First-principles data

Task: estimate the r²SCAN result for Ba<sub>6</sub>Sc<sub>2</sub>Ti<sub>4</sub>O<sub>17</sub> (P6<sub>3</sub>/mmc) (remark: has imaginary modes).
Answer: wavenumber of the most imaginary phonon mode -72 cm-1 and phonon cut-off frequency ν<sub>max</sub> 896 cm-1